Computed values

formula & space group & system & theory & calculated smallest direct gap [eV] & median energy of the optical transitions [eV] \\
\hline
CdMgSe$_{2}$ & Pmmn & on the lattice of PbMgSe2 & HSE06 & 1.173 & 4.539 \\